We ran r2SCAN on HSE06 geometries on Cr on Al's site in wurtzite AlN (P63mc) (charge -2, spin 5/2, about C3v symmetry, nucleus: Al with 4 N at 1.82 to 1.91 Å, 3.16 Å from the atom with the most spin, mean of 3 alike) and found that its ²⁷Al CQ is -5.50 MHz and its integrated spin magnetization in the atom's Voronoi volume is 0.012 electrons.